Simulation summary

Within r²SCAN, tetragonal VZnAl2 (space group I-4m2) is found to have a mean Bader charge (V) of 0.28 e, a mean Bader charge (Zn) of -0.97 e and a mean Bader charge (Al) of 0.35 e.
orthorhombic CrCoRh (space group Cmcm) was studied in r²SCAN, where its mean Bader charge (Cr) equals 0.77 e, its mean Bader charge (Co) equals 0.06 e and its mean Bader charge (Rh) equals -0.83 e.
trigonal K3Br2Cl (space group P-3m1) was studied in r2SCAN+rVV10, where its mean Bader charge (K) equals 0.84 e, its mean Bader charge (Br) equals -0.83 e and its mean Bader charge (Cl) equals -0.86 e.
monoclinic Sn3GeSe4 (space group Pm) was studied in r2SCAN+rVV10, where its mean Bader charge (Sn) equals 0.88 e, its mean Bader charge (Ge) equals 0.66 e and its mean Bader charge (Se) equals -0.83 e.
monoclinic RbMnIBr2 (space group P21/m) was studied in r2SCAN+U+rVV10, where its mean Bader charge (Rb) equals 0.84 e, its mean Bader charge (Mn) equals 1.29 e, its mean Bader charge (I) equals -0.68 e and its mean Bader charge (Br) equals -0.72 e.
tetragonal Mg8RhIn5 (space group I-4) was studied in r²SCAN, where its mean Bader charge (Mg) equals 1.42 e, its mean Bader charge (Rh) equals -4.32 e and its mean Bader charge (In) equals -1.41 e.
Within r2SCAN+rVV10, TlMgScTe3 (space group P21/m) is found to have a mean Bader charge (Tl) of 0.53 e, a mean Bader charge (Mg) of 1.59 e, a mean Bader charge (Sc) of 1.70 e and a mean Bader charge (Te) of -1.27 e.
YAu2Ga2 (space group I4/mmm) was studied in r²SCAN, where its mean Bader charge (Y) equals 1.86 e, its mean Bader charge (Au) equals -1.31 e and its mean Bader charge (Ga) equals 0.38 e.
Within r²SCAN, trigonal Ag6Mo2O7ClF3 (space group P3m1) is found to have a mean Bader charge (Ag) of 0.74 e, a mean Bader charge (Mo) of 2.77 e, a mean Bader charge (O) of -1.02 e, a mean Bader charge (Cl) of -0.57 e and a mean Bader charge (F) of -0.76 e.
Within r²SCAN, Y3Mg3PdCuAu (space group P-6) is found to have a mean Bader charge (Y) of 1.58 e, a mean Bader charge (Mg) of 1.29 e, a mean Bader charge (Pd) of -2.79 e, a mean Bader charge (Cu) of -3.05 e and a mean Bader charge (Au) of -2.77 e.
trigonal PaSeSBr (space group P3m1) was studied in r2SCAN+rVV10, where its mean Bader charge (Pa) equals 2.27 e, its mean Bader charge (Se) equals -0.84 e, its mean Bader charge (S) equals -0.93 e and its mean Bader charge (Br) equals -0.50 e.
Within r²SCAN, tetragonal SrPd4Sn4 (space group I4/m) is found to have a mean Bader charge (Sr) of 1.51 e, a mean Bader charge (Pd) of -0.80 e and a mean Bader charge (Sn) of 0.42 e.